Computed values

Al2GaNP2 [Imm2, orthorhombic]
functional: r²SCAN
unit-cell edge length a: 3.640 Å
lattice parameter b: 10.93 Å
c-axis lattice parameter: 5.055 Å
density: 3.297 g/cm^3
mean nearest-neighbor separation: 2.070 Å
shortest bond length from Al to its first coordination sphere: 1.883 Å

SnAlAgTe4 [I-4, tetragonal]
functional: r²SCAN
unit-cell edge length a: 6.328 Å
c-axis lattice parameter: 11.88 Å
density: 5.335 g/cm^3
mean nearest-neighbor separation: 2.685 Å

Na2ZrF6 (disodium hexafluorozirconate) [P-31m, trigonal]
functional: r²SCAN
unit-cell edge length a: 5.459 Å
c-axis lattice parameter: 4.815 Å
density: 3.357 g/cm^3
mean nearest-neighbor separation: 2.079 Å
average distance d_avg from Na to the 6 nearest atoms: 2.277 Å

PbSn2Si [P3m1, trigonal], P = 1.5 GPa
functional: r²SCAN
unit-cell edge length a: 4.441 Å
c-axis lattice parameter: 14.77 Å
density: 6.221 g/cm^3
mean nearest-neighbor separation: 2.659 Å
shortest bond length from Pb to its first coordination sphere: 2.707 Å
maximum first-shell bond length around lead: 2.877 Å

Ge3Pb3C2 [Cm, monoclinic]
functional: r²SCAN
remark: doubtful: two programs disagree under PBEsol
unit-cell edge length a: 11.91 Å

AuSI [P-1, triclinic]
functional: r2SCAN+D3(BJ)
unit-cell edge length a: 5.489 Å
lattice parameter b: 5.988 Å
c-axis lattice parameter: 5.840 Å
density: 6.927 g/cm^3
mean nearest-neighbor separation: 2.380 Å
mean nearest-neighbor distance dNN(I): 2.653 Å

ε-tantalum mononitride [P-62m, hexagonal]
functional: r²SCAN
unit-cell edge length a: 5.201 Å
c-axis lattice parameter: 2.909 Å
density: 14.25 g/cm^3
mean nearest-neighbor separation: 2.082 Å
lab value: a = 5.191, c = 2.906 Å (ε, hexagonal), density = 14.36 g/cm³ (hexagonal, theoretical (X-ray) density)

SnZnCu2S2Te2 [Fmm2, orthorhombic]
functional: r²SCAN
unit-cell edge length a: 8.076 Å
lattice parameter b: 8.232 Å
c-axis lattice parameter: 11.56 Å
density: 5.450 g/cm^3
mean nearest-neighbor separation: 2.418 Å
shortest bond length from Zn to its first coordination sphere: 2.393 Å